First-principles data

hybrid DFT (HSE06) run on baddeleyite (ZrO2), Nb_Zr (remark: this method missed its lab check on levels) finished: ZPL energy for hole capture by the 0 charge state = 3.85 eV, Franck–Condon relaxation energy on hole trapping by the 0 charge state = 0.92 eV, average phonon energy for hole capture in charge state 0 = 79 meV, lower bound on the electron–phonon coupling strength (Huang–Rhys S) for hole capture at defect charge 0 = 11.6, classical hole capture barrier from the configuration coordinate diagram (initial charge 0) = 2.34 eV, PL band maximum ħω_max for radiative capture of a VBM hole in charge state 0 = 2.93 eV
DFT (r2SCAN) run on a-Ga-Zn-O (cation ratio Ga:Zn = 1:5), O atom (bonded to 1 Ga and 3 Zn; 2.75 Å from the defect) at interstitial H (charge -1; as H on metal; nearest metals Zn at 1.6 Å, Zn at 2.7 Å, Zn at 2.8 Å, Zn at 3.0 Å and Zn at 3.2 Å) (remark: such values missed their lab check; a learned potential made the glass; usually not the lowest form at this charge; includes a lasting rearrangement of the glass) finished: ¹⁷O QCC (C_Q) = 2.30 MHz, electric field gradient asymmetry parameter = 0.26
ωB97M-V/C-PCM//B3LYP-D4 run on aqueous-phase reaction between HCl and SiH(SiH3)3 forming H2 and SiCl(SiH3)3, purely implicit solvation in pure water, undissociated molecules at 1 M (remark: checked against only a few measurements) finished: Gibbs free energy of reaction at 25 °C = -57.4 kJ/mol
DFT (r2SCAN) run on F interstitial in amorphous Ga-Zn-O (Ga:Zn = 5:1), fluoride site in the -1 state, F–cation distances 1.96 Å (Ga) and 2.04 Å (Zn), EF at the CB edge, ref. ½F2 (remark: a learned potential made the glass; not checked against measurements; one site in one model) finished: charged-state formation energy (q = -1) = -3.68 eV
r²SCAN-D4/SMD//B3LYP-D4 run on Si-N bond breaking in silicon nitride (modeled by the cluster Si(NHSiH3)2F-NHSiH3) by an aqueous etchant of HF plus HCl, associative mechanism, not the lowest pathway located, 3 additional explicit waters, preformed etchant complex at 1 mol/L (remark: this method missed its lab check; ωB97M-V's Si-N barriers are far below those from measured etch rates) finished: Gibbs energy of activation at 25 °C taken as the largest increase from the reactants or any preceding minimum = 45.0 kJ/mol
HSE06 on r²SCAN geometries run on amorphous InGaZnO4 (cooled at 3 K/ps), O atom (bonded to 1 In, 1 Ga and 2 Zn; 2.73 Å from the defect) at an O vacancy holding two H (charge 0; as two H on metals; the missing O was bonded to 3 In and 1 Zn; nearest metals Zn at 1.9 Å, In at 2.2 Å, In at 2.2 Å, In at 2.3 Å and Ga at 3.1 Å) (remark: such values missed their lab check; a learned potential made the glass) finished: ¹⁷O QCC (C_Q) = -3.13 MHz
HSE06-D3(BJ)//r²SCAN+rVV10 run on amorphous Si3N4 with 4.3 NH2 and 4.3 NH per nm², reaction [C5H7O2]* + Ru(dmbd)(CO)3 → [C5H7O2]Ru(dmbd)(CO)2* + CO (Ru(dmbd)(CO)3 = tricarbonyl(2,3-dimethylbutadiene)ruthenium) at a full inhibitor layer of acetylacetone (enol) (bound by Hacac + NH2* → C5H7O2* + NH3; 3.4 per nm²), 1.16 nm² cell (remark: not checked against measurements; an unconfirmed saddle; its edge-sharing tetrahedra may be unusually reactive; one patch of a glass that a learned potential made; the slab has a lower form) finished: transition-state energy relative to the separated reactants = 1.12 eV, activation barrier from the adsorbed state = 1.73 eV
rev-vdW-DF2 run on Co(CH2CHCH)* → Co* + CH2CHCH* on the Si-terminated (111) surface of CoSi2 (remark: this method missed its lab check; the barrier may be too low, as DFT didn't follow the whole path) finished: forward activation barrier from the adsorbed reactant = 0.71 eV
r²SCAN+rVV10//rev-vdW-DF2 run on surface reaction cyclo[C(CH(CH3)2)CH2CH2CH(CH3)CHCH](a) → cyclo[C(CH(CH3)2)CH2CH2C(CH3)CHCH](a) + H(a) on the Ru(10-15) facet (remark: the same calculation in rev-vdW-DF2 missed its lab check) finished: forward activation barrier from the adsorbed reactant = 0.28 eV
DFT (r2SCAN) run on a-Ga-Zn-O (cation ratio Ga:Zn = 1:1), Zn atom (bonded to 4 O; 3.16 Å from the defect) at interstitial H (charge -1; as a hydroxyl; nearest metals Ga at 2.4 Å, Zn at 2.4 Å, Zn at 2.7 Å, Zn at 3.1 Å and Zn at 3.2 Å) (remark: such values missed their lab check; a learned potential made the glass; metals trap two of the electrons, and in HSE06 such forms are almost never as stable as charge +1; includes a lasting rearrangement of the glass) finished: ⁶⁷Zn quadrupole coupling C_Q (eQV_zz/h) = 12.7 MHz, electric field gradient asymmetry parameter = 0.51
PBE0-D3(BJ)//ωB97X-D3(BJ) run on the gas-phase dissociative electron attachment e⁻ + InMe3(PH3) → InMe2(PH3)⁻ (as loosely held pieces) + CH3 (remark: not checked against measurements) finished: 0 K thermochemical limit for the reaction = 1.63 eV
optB88-vdW//r²SCAN+rVV10 run on clean Cu(111) surface, reaction HfCp(OMe)3 → Hf(OMe)3* + C5H5* (HfCp(OMe)3 = (cyclopentadienyl)trimethoxohafnium), simulation cell cross-section 0.88 nm² (remark: not checked against measurements) finished: reaction energy from the separated reactants to the adsorbed products = -1.29 eV
DFT-PBEsol run on rutile cell of 8 TiO2 formula units in which 1 Nd and 1 Ta occupy Ti sites, stress-free P1 structure, lowest-energy arrangement identified (remark: not checked against measurements; functionals give different forms of the rutile cell; 4f levels left out) finished: theoretical VBM–CBM gap = 2.6 eV
r²SCAN+rVV10 run on tetragonal (P42/nmc) HfO2 with Sn on 6.25% of the cation sites, clamped to the polar phase's (111) plane at -2% biaxial strain, in its own lowest orientation, one quasi-random Hf30Sn2O64 cell (remark: the tetragonal cell is distorted, and is tetragonal only on average) finished: Sn effective coordination number = 5.5, mean interatomic distance from Sn to its bonded neighbors = 2.076 angstrom, Hf effective coordination number = 6.3, mean interatomic distance from Hf to its bonded neighbors = 2.120 angstrom, O effective coordination number = 3.2, mean interatomic distance from O to its bonded neighbors = 2.121 angstrom
LAK on r²SCAN geometries run on amorphous In-Zn oxide (In:Zn = 1:3), O atom (bonded to 1 In and 3 Zn; 2.98 Å from the defect) at an O vacancy (charge 0; the missing O was bonded to 1 In and 3 Zn; nearest metals Zn at 1.7 Å, Zn at 1.9 Å, In at 2.2 Å, Zn at 2.4 Å and Zn at 3.1 Å) (remark: such values missed their lab check; a learned potential made the glass; it may ionize in a larger cell; the sign means little, as η is near 1) finished: ¹⁷O QCC (C_Q) = -1.41 MHz
DFT (r2SCAN) run on Sn at the Cu(111)/α-Al2O3(0001) coincidence interface with Al-terminated α-Al2O3, 1 solute per 0.72 nm², 13:4 surface unit cell match, twist angle 13.9°, Al2O3 strain -4.2% and -4.2% (remark: not checked against measurements; an idealized interface, with no sites tried inside the Al2O3; the cell's two interfaces act on each other across the thin layer) finished: solute segregation energy to the lowest-energy site from a substitutional site in bulk Cu (negative if bound) = -0.73 eV
transition-state theory on rev-vdW-DF2//r²SCAN+rVV10 (no better than guessing on published processes) run on Cu(111) (bare) versus SiOCH, represented by methylated amorphous SiO2 with 2.8 Si–CH3 and 1.4 OH per nm², initial uptake of bis(cyclopentadienyl)ruthenium after the inhibitor (dimethylamino)trimethylsilane (100 Pa; a full layer wherever it stays), precursor supplied at 10 Pa (remark: this method missed its lab check on sticking probabilities; first steps on ideal surfaces, not a film's selectivity; one patch of a glass that a learned potential made; the slab may have a lower form; this approach missed its lab check on selectivity; uptake on Cu(111) may be too high) finished: log10[uptake rate on Cu(111) / uptake rate on SiOCH] at 150 °C = 21.2, log10[uptake rate on Cu(111) / uptake rate on SiOCH] at 250 °C = 16.3, log10[uptake rate on Cu(111) / uptake rate on SiOCH] at 350 °C = 13.2
HSE06-D3(BJ)//r²SCAN+rVV10 run on clean InN(0001)-2×2 with In adatoms, reaction SiH4(g) → SiH3* + H* (dissociative adsorption; SiH3 goes to the In adatom and H to the In rest atom) at an adatom and the nearest rest atom (bare In and bare In), 1.30 nm² cell (remark: not checked against measurements; other bonds change too) finished: energy change on going from the separated reactants to the product = -0.93 eV
HSE06-D3(BJ)//r²SCAN+rVV10 run on otherwise clean Si(001)-2×1, with one As atom just under the site, reaction Cl* + H* → HCl(g) (recombinative desorption) at neighbouring atoms of two dimers in one row (Si-Cl and Si-H), 2.36 nm² cell (remark: not checked against measurements; its electronic state is in doubt) finished: reaction energy ΔEr to the isolated products = 2.89 eV
rev-vdW-DF2 run on SiI2OCH(CH3)2* → SiIOCH(CH3)2* + I* on the Si-terminated C54-TiSi2(111) surface (remark: this method missed its lab check) finished: forward activation barrier from the adsorbed reactant = 0.15 eV
LAK on r²SCAN geometries run on a-Ga-Zn-O (cation ratio Ga:Zn = 2:1), O atom (bonded to 3 Ga; 3.89 Å from the defect) at interstitial H (charge -1; as a hydroxyl; nearest metals Ga at 2.5 Å, Ga at 2.5 Å, Zn at 2.9 Å, Ga at 3.0 Å and Ga at 3.2 Å) (remark: such values missed their lab check; a learned potential made the glass; metals trap two of the electrons, and in HSE06 such forms are almost never as stable as charge +1; includes a lasting rearrangement of the glass) finished: ¹⁷O QCC (C_Q) = 4.64 MHz
DFT (LDA) run on charge-compensated La/Sc co-doped polar orthorhombic Hf0.5Zr0.5O2 (Pca2_1) with La on 3.12% and Sc on 3.12% of cation sites and vacancies on 1.56% of O sites, zero stress, single Hf15Zr15LaScO63 SQS, homogeneous polarization switching via Pbcm, O ions crossing the cation planes (remark: the same calculation in r2SCAN+rVV10 missed its lab check; real films switch at far lower fields) finished: Ec (intrinsic, max. path slope, forward) = 17.0 MV/cm, intrinsic Ec from the steepest slope of the path (backward) = 17.6 MV/cm
harmonic transition-state theory on optB88-vdW//rev-vdW-DF2 run on scission of surface-bound OH into adsorbed H and O on the Si-terminated (011) plane of PtSi (Miller indices referred to axes with b < a < c) (remark: the same calculation in rev-vdW-DF2 missed its lab check on barriers; the surface itself rearranges) finished: log10 of the reverse rate constant in s⁻¹ at 300 °C, per site at unit coverages = 2.8
r²SCAN+rVV10 on rescaled r²SCAN geometries run on ZrSi2 (space group Cmcm), H migration by the interstitial mechanism (remark: not checked against measurements) finished: diffusion barrier in the (010) plane without zero-point correction = 0.34 eV, activation energy for migration in the (010) plane including r2SCAN zero-point energy = 0.30 eV